Compound & Symmetry & Functional & Sizes of spin moments (with spin-orbit coupling, Co) [μB] & Net spin moment (with spin-orbit coupling) [μB per formula unit] \\
\hline
YbCo2Ge2 (ytterbium cobalt germanide) & I4/mmm & DFT-r2SCAN & 0.47 & 0.10 \\